Calculated properties

| Formula | System | Theory | Remark | Result |
|---|---|---|---|---|
| solid Ni(C7H14NS2)2 (C7H14NS2 has SMILES CCCN(CCC)C(=S)[S-]) | molecular crystal in P-1 with Z = 2 in the primitive cell, ordered approximant of a disordered structure | PBE0-D4//rev-vdW-DF2 | the same calculation in rev-vdW-DF2 missed its lab check on differences between like compounds | electronic sublimation energy (no vibrational corrections) 165.3 kJ/mol; heat of sublimation at 298 K 162.0 kJ/mol; D4 London dispersion contribution to the sublimation energy (no vibrations) 177.9 kJ/mol |
| solid Ni(C4H11NO)(acac)2 (C4H11NO has SMILES CN(C)CCO) | molecular crystal, space group P-1, Z = 2 in the primitive cell | r²SCAN-D4//rev-vdW-DF2 | the same calculation in rev-vdW-DF2 missed its lab check on differences between like compounds | electronic sublimation energy (no vibrational corrections) 145.9 kJ/mol; heat of sublimation at 298 K 140.9 kJ/mol; D4 London dispersion contribution to the sublimation energy (no vibrations) 74.0 kJ/mol |
| solid Nb(C9H20N3)(NMe2)4 (C9H20N3 has SMILES CCN=C([N-]C(C)(C)C)N(C)C) | molecular solid, P21/c, 4 f.u. per primitive cell, assumed isostructural with the tantalum analogue | rev-vdW-DF2 | this method missed its lab check on differences between like compounds; this functional's sublimation energies depend on the pseudopotentials | electronic sublimation energy (no vibrational corrections) 125.1 kJ/mol; heat of sublimation at 298 K 122.5 kJ/mol; intermolecular cohesive energy (molecules fixed in their crystal conformation) 129.2 kJ/mol; conformational energy change from the in-crystal to the relaxed gas-phase geometry -4.1 kJ/mol |
| solid Ga(BH4)(Me)2 | molecular crystal structure, sp. gr. P212121, primitive cell containing 4 f.u. | rev-vdW-DF2 | this method missed its lab check on differences between like compounds; this functional's sublimation energies depend on the pseudopotentials | electronic sublimation energy (no vibrational corrections) 64.0 kJ/mol; heat of sublimation at 298 K 57.7 kJ/mol; intermolecular cohesive energy (molecules fixed in their crystal conformation) 73.3 kJ/mol; conformational energy change from the in-crystal to the relaxed gas-phase geometry -9.2 kJ/mol |
| sublimation Ga2(tBu-dad)2H2(s) → Ga2(tBu-dad)2H2(g) | molecular crystal in P21/c with Z = 2 in the primitive cell, ordered approximant of a disordered structure | r²SCAN+rVV10//rev-vdW-DF2 | the same calculation in rev-vdW-DF2 missed its lab check on differences between like compounds | electronic sublimation energy (no vibrational corrections) 138.1 kJ/mol; estimated sublimation enthalpy ΔH$_{sub}$ at 298 K (static ΔE$_{sub}$ − 2RT) 133.1 kJ/mol |
| sublimation In2(C6H9F3NO)2(Me)4(s) → In2(C6H9F3NO)2(Me)4(g) (C6H9F3NO has SMILES CC(C)(C)N=C([O-])C(F)(F)F) | disordered molecular solid treated as ordered, P21/c symmetry, primitive cell of 2 formula units, packing assumed from the corresponding aluminum compound | r²SCAN+rVV10//rev-vdW-DF2 | the same calculation in rev-vdW-DF2 missed its lab check on differences between like compounds | electronic sublimation energy (no vibrational corrections) 135.4 kJ/mol; estimated sublimation enthalpy ΔH$_{sub}$ at 298 K (static ΔE$_{sub}$ − 2RT) 130.4 kJ/mol |
| the sublimation 1/2 Ga2(C6H9F3NO)2(Me)4(s) → GaC8F3H15NO(g) (C6H9F3NO has SMILES CC(C)(C)N=C([O-])C(F)(F)F) | molecular crystal, space group P21/c, 2 formula units per primitive cell, hypothetical packing copied from the Al analogue, an ordered model of a disordered crystal | PBE0-D4//rev-vdW-DF2 | the same calculation in rev-vdW-DF2 missed its lab check on differences between like compounds | electronic sublimation energy (no vibrational corrections) 79.2 kJ/mol; estimated sublimation enthalpy ΔH$_{sub}$ at 298 K (static ΔE$_{sub}$ − 2RT) 74.2 kJ/mol |
| solid Ir(C5H7O3)3 (C5H7O3 has SMILES COC(=O)C=C(C)[O-]) | molecular solid, P-1, 2 f.u. per primitive cell, assumed isostructural with the aluminum analogue | r²SCAN+rVV10//rev-vdW-DF2 | the same calculation in rev-vdW-DF2 missed its lab check on differences between like compounds | electronic sublimation energy (no vibrational corrections) 148.5 kJ/mol; estimated sublimation enthalpy ΔH$_{sub}$ at 298 K (static ΔE$_{sub}$ − 2RT) 143.5 kJ/mol |
| solid Ti(C12H23P)2Cl4 (C12H23P has SMILES C1CCC(PC2CCCCC2)CC1) | molecular crystal, space group P21/c, 2 formula units per primitive cell | PBE0-D4//rev-vdW-DF2 | the same calculation in rev-vdW-DF2 missed its lab check on differences between like compounds | electronic sublimation energy (no vibrational corrections) 173.5 kJ/mol; estimated sublimation enthalpy ΔH$_{sub}$ at 298 K (static ΔE$_{sub}$ − 2RT) 168.5 kJ/mol; D4 London dispersion contribution to the sublimation energy (no vibrations) 194.4 kJ/mol |
| sublimation Ga2(C2H6NO)2(Me)4(s) → Ga2(C2H6NO)2(Me)4(g) (C2H6NO has SMILES CN(C)[O-]) | molecular crystal, space group P21/c, Z = 2 in the primitive cell | PBE0-D4//rev-vdW-DF2 | the same calculation in rev-vdW-DF2 missed its lab check on differences between like compounds | electronic sublimation energy (no vibrational corrections) 100.9 kJ/mol; heat of sublimation at 298 K 95.8 kJ/mol; D4 London dispersion contribution to the sublimation energy (no vibrations) 102.4 kJ/mol |
| solid Sc(C8H16B)(C5HMe4)2 (C8H16B has SMILES [BH2-]1C2CCCC1CCC2, C5HMe4 has SMILES Cc1c(C)c(C)[cH-]c1C) | molecular crystal in P-1 with Z = 4 in the primitive cell, ordered approximant of a disordered structure | PBE0-D4//rev-vdW-DF2 | the same calculation in rev-vdW-DF2 missed its lab check on differences between like compounds | electronic sublimation energy (no vibrational corrections) 120.4 kJ/mol; estimated sublimation enthalpy ΔH$_{sub}$ at 298 K (static ΔE$_{sub}$ − 2RT) 115.5 kJ/mol; D4 London dispersion contribution to the sublimation energy (no vibrations) 141.7 kJ/mol |
| sublimation 1/2 Sn2(OiPr)2Cl2(s) → SnC3ClH7O(g) | molecular crystal, space group P21/c, Z = 2 in the primitive cell | rev-vdW-DF2 | this method missed its lab check on differences between like compounds; the molecule's bonding changes as it leaves the crystal; this functional's sublimation energies depend on the pseudopotentials | electronic sublimation energy (no vibrational corrections) 148.9 kJ/mol; heat of sublimation at 298 K 143.9 kJ/mol |
| solid Ti(C7H10FSi)Cl3 (C7H10FSi has SMILES C[Si](C)(F)[c-]1cccc1) | molecular crystal, space group P-1, 4 formula units per primitive cell | r²SCAN-D4//rev-vdW-DF2 | the same calculation in rev-vdW-DF2 missed its lab check on differences between like compounds | electronic sublimation energy (no vibrational corrections) 95.7 kJ/mol; estimated sublimation enthalpy ΔH$_{sub}$ at 298 K (static ΔE$_{sub}$ − 2RT) 90.8 kJ/mol; D4 London dispersion contribution to the sublimation energy (no vibrations) 52.8 kJ/mol |
| the sublimation 1/2 Ga2(tBu)4(C2H6NO)2(s) → GaC10H24NO(g) (C2H6NO has SMILES CN(C)[O-]) | molecular crystal, space group P-1, 2 formula units per primitive cell | rev-vdW-DF2 | this method missed its lab check on differences between like compounds; this functional's sublimation energies depend on the pseudopotentials | electronic sublimation energy (no vibrational corrections) 139.4 kJ/mol; estimated sublimation enthalpy ΔH$_{sub}$ at 298 K (static ΔE$_{sub}$ − 2RT) 134.5 kJ/mol |
| solid-state BCl$_{3}$ | molecular crystal, space group P63/m, Z = 2 in the primitive cell | PBE0-D4//rev-vdW-DF2 | the same calculation in rev-vdW-DF2 missed its lab check on differences between like compounds | electronic sublimation energy (no vibrational corrections) 39.6 kJ/mol; heat of sublimation at 298 K 34.7 kJ/mol; D4 London dispersion contribution to the sublimation energy (no vibrations) 44.6 kJ/mol |
| solid Si8H8O12 (SMILES O1[SiH]2O[SiH]3O[SiH]4O[SiH]1O[SiH]1O[SiH](O2)O[SiH](O3)O[SiH](O4)O1) | crystal of discrete molecules packed in R-3, 1 f.u. in the primitive cell | PBE0-D4//rev-vdW-DF2 | the same calculation in rev-vdW-DF2 missed its lab check on differences between like compounds | electronic sublimation energy (no vibrational corrections) 145.8 kJ/mol; heat of sublimation at 298 K 140.4 kJ/mol; D4 London dispersion contribution to the sublimation energy (no vibrations) 162.9 kJ/mol |
| sublimation Zn4(C6H10NO2)4(Me)4(s) → Zn4(C6H10NO2)4(Me)4(g) (C6H10NO2 has SMILES O=C([O-])N1CCCCC1) | molecular crystal, space group P42/n, Z = 2 in the primitive cell | rev-vdW-DF2 | this method missed its lab check on differences between like compounds; this functional's sublimation energies depend on the pseudopotentials | electronic sublimation energy (no vibrational corrections) 199.6 kJ/mol; estimated sublimation enthalpy ΔH$_{sub}$ at 298 K (static ΔE$_{sub}$ − 2RT) 194.7 kJ/mol; intermolecular cohesive energy (molecules fixed in their crystal conformation) 223.9 kJ/mol; conformational energy change from the in-crystal to the relaxed gas-phase geometry -24.2 kJ/mol |
| solid Fe(C4H6)(CO)3 (C4H6 has SMILES C=CC=C) | molecular crystal, space group P212121 | r²SCAN+rVV10//rev-vdW-DF2 | the same calculation in rev-vdW-DF2 missed its lab check on differences between like compounds | electronic sublimation energy (no vibrational corrections) 79.2 kJ/mol; heat of sublimation at 298 K 73.7 kJ/mol |
| solid-state Si$_{2}$I$_{6}$ | crystal of discrete molecules packed in Pnma, primitive cell of 4 f.u. | r²SCAN+rVV10//rev-vdW-DF2 | the same calculation in rev-vdW-DF2 missed its lab check on differences between like compounds | electronic sublimation energy (no vibrational corrections) 107.3 kJ/mol; heat of sublimation at 298 K 102.4 kJ/mol |
| solid Rh(C8H12)(C7H7O) (C8H12 has SMILES CC1=C(C)C(C)=C1C, C7H7O has SMILES CC([O-])=C1C=CC=C1) | molecular solid, P-1, 2 f.u. per primitive cell, assumed isostructural with the cobalt analogue | rev-vdW-DF2 | this method missed its lab check on differences between like compounds; this functional's sublimation energies depend on the pseudopotentials | electronic sublimation energy (no vibrational corrections) 110.4 kJ/mol; estimated sublimation enthalpy ΔH$_{sub}$ at 298 K (static ΔE$_{sub}$ − 2RT) 105.4 kJ/mol; intermolecular cohesive energy (molecules fixed in their crystal conformation) 115.4 kJ/mol; conformational energy change from the in-crystal to the relaxed gas-phase geometry -5.0 kJ/mol |
| solid C10H24Cl2N6Si (SMILES CN(C)C(=N[Si](Cl)(Cl)N=C(N(C)C)N(C)C)N(C)C) | molecular solid, P21/c, 4 f.u. per primitive cell, assumed isostructural with the germanium analogue | rev-vdW-DF2 | this method missed its lab check on differences between like compounds; this functional's sublimation energies depend on the pseudopotentials | electronic sublimation energy (no vibrational corrections) 140.9 kJ/mol; estimated sublimation enthalpy ΔH$_{sub}$ at 298 K (static ΔE$_{sub}$ − 2RT) 136.0 kJ/mol; intermolecular cohesive energy (molecules fixed in their crystal conformation) 152.7 kJ/mol; conformational energy change from the in-crystal to the relaxed gas-phase geometry -11.8 kJ/mol |
| sublimation Al2(NEt2)2(tBu)2H2(s) → Al2(NEt2)2(tBu)2H2(g) | molecular solid, P21/c, 2 f.u. per primitive cell, assumed isostructural with the gallium analogue | PBE0-D4//rev-vdW-DF2 | the same calculation in rev-vdW-DF2 missed its lab check on differences between like compounds | electronic sublimation energy (no vibrational corrections) 97.9 kJ/mol; estimated sublimation enthalpy ΔH$_{sub}$ at 298 K (static ΔE$_{sub}$ − 2RT) 93.0 kJ/mol; D4 London dispersion contribution to the sublimation energy (no vibrations) 109.8 kJ/mol |
| sublimation 1/2 Al2(C8H15N2)2(Me)4(s) → AlC10H21N2(g) (C8H15N2 has SMILES CC(C)(C)N=C1CCC[N-]1) | molecular crystal, space group P21/c, Z = 4 in the primitive cell | rev-vdW-DF2 | this method missed its lab check on differences between like compounds; this functional's sublimation energies depend on the pseudopotentials | electronic sublimation energy (no vibrational corrections) 118.8 kJ/mol; estimated sublimation enthalpy ΔH$_{sub}$ at 298 K (static ΔE$_{sub}$ − 2RT) 113.9 kJ/mol |
| sublimation Ga2(tBu)4(C2H4N)2(s) → Ga2(tBu)4(C2H4N)2(g) (C2H4N has SMILES [CH-]=NC) | molecular crystal, space group P21/c, Z = 2 in the primitive cell | PBE0-D4//rev-vdW-DF2 | the same calculation in rev-vdW-DF2 missed its lab check on differences between like compounds | electronic sublimation energy (no vibrational corrections) 113.2 kJ/mol; estimated sublimation enthalpy ΔH$_{sub}$ at 298 K (static ΔE$_{sub}$ − 2RT) 108.3 kJ/mol; D4 London dispersion contribution to the sublimation energy (no vibrations) 127.8 kJ/mol |